HISS run on monoclinic Ba2Cu2HfS5 (C2/m, no. 12) finished: theoretical smallest valence-to-conduction band gap at the same k-point = 1.654 eV, hole effective mass (harmonic mean over directions) = 0.550 mₑ
hybrid DFT (HSE06) run on NbRh7 (Fm-3m), neutral C interstitial, 32-atom cell finished: N(E) within ~0.4 eV of E_F = 0.746 states/eV per atom
HISS run on orthorhombic TaRuPtPd (Pmmm, no. 47), neutral vacant Pd site (Va_{Pd}), 32-atom simulation cell finished: N(E) within ~0.4 eV of E_F = 0.417 states/eV per atom
hybrid DFT (HSE06) run on MnP-type tungsten phosphide, (110) face, film thickness 8.4 Å (remark: doubtful: it includes the strain energy of another functional's geometry) finished: surface energy per unit area = 2.56 J m-2